Calculated properties

| crystal | symmetry | method | remark | mean distance from the Ge site to its 2 nearest neighbours [Å] |
|---|---|---|---|---|
| trigonal LaYGeN₂O₂ | P3m1, #156 | HSE | doubtful: two programs disagree under PBEsol | 1.671 |